DFT results

compound & symmetry & case & method & energy of cleavage [J/m2] \\
\hline
Mn$_{2}$MgO$_{8}$ & P$\bar{3}$m1 & sheet, 1 layer & HSE06+D3 & 0.20 \\